DFT results

[r2SCAN meta-GGA] tetragonal zinc orthostannate (Zn2SnO4) [P4122], Cu interstitial (remark: the spin is unsure; a lower state may be missing): unpaired electron number in the q = +3 state = 0.0, unpaired electron number in the q = +2 state = 1, unpaired electron number in the q = +1 state = 0.0, Cu local moment for q = +2 (PAW sphere) = 0.63 Bohr magnetons
[r2SCAN meta-GGA] diffusion of the pair of substitutional S and a vacancy on Si sites along the (112)[1-10] symmetric tilt grain boundary in C11b WSi2 (remark: not checked against measurements): ΔE_seg (reference: same defect in bulk WSi2, negative = segregation favored) = -2.22 eV
[HSE06 hybrid DFT] gallium phosphide (GaP), S–S complex (S_P–S_P), charge +1, spin 1/2, about C2v symmetry, nucleus: P with 4 Ga at 2.35 to 2.39 Å, 2.39 Å from the atom with the most spin, mean of 2 alike (remark: this charge is never the stable one; the isotropic part lacks core polarization): smallest-magnitude principal value of the ³¹P hyperfine tensor = 118 MHz, ³¹P principal hyperfine coupling constant (intermediate in magnitude) = 120 MHz, strongest principal phosphorus-31 hyperfine coupling = 173 MHz
[harmonic transition-state theory on RPBE//rev-vdW-DF2] the reaction Hf(NH)Br* → Hf(HBr)N* on Hf/N-terminated HfN(100) (remark: the path's real top is probably higher; only an estimate, as no saddle converged): log10 k_fwd (s⁻¹) at 200 °C = -18.9, log10 k_fwd (s⁻¹) at 300 °C = -13.2, log10 k_fwd (s⁻¹) at 400 °C = -9.2, log10(k_−1/s⁻¹), reverse step, T = 300 °C = 12.8
[r2SCAN+rVV10 on rescaled rev-vdW-DF2 geometries] Si/Ti-terminated (0001) face of Ti5Si3 with one magnesium atom substituted at a top-layer silicon site, relaxed Mg position: off-site (remark: the same calculation in rev-vdW-DF2 missed its lab check on pure metals; the slab may have a lower magnetic state; not fully relaxed; reference state: run without spin, though it may be magnetic): energy change on moving the impurity to this site from an equivalent site 5.1 Å below the surface = -1.53 eV
[HSE06 hybrid DFT] monoclinic ZrO2 [P21/c], Ca on Zr's site, charge -1, spin 1/2, about C1 symmetry, nucleus: O with 3 Zr at 2.05 to 2.22 Å, 2.68 Å from the atom with the most spin (remark: this charge is never the stable one): PAW-sphere p spin population of the atom = 0.051 electrons
[HSE06 hybrid DFT] monoclinic hafnium oxide [P21/c], F–Nb complex (F_O–Nb_Hf), charge -1, spin 1/2, on the O site with 3 Hf at a mean 2.08 Å, about C1 symmetry, nucleus: Hf with 7 O at 2.08 to 2.25 Å, 3.21 Å from the atom with the most spin (remark: hardly checked against measurements for such a metal; this charge is never the stable one; the isotropic part lacks core polarization): A_iso(¹⁷⁷Hf) = 6.49 MHz, ¹⁷⁷Hf anisotropic hyperfine parameter b (A∥ = a + 2b) = -2.38 MHz
[r2SCAN+rVV10] initially bare amorphous-phase Al2O3 with 5.4 × 10¹⁴ S atoms/cm² incorporated in place of O, in-plane supercell area: 1.11 nm2 (remark: a rebuilt layer, which a real surface needn't reach; one patch of a glass that a learned potential made): highest occupied state of the slab's upper half relative to the vacuum level = -6.93 eV, LUMO energy of the top half of the slab with respect to the vacuum level = -3.94 eV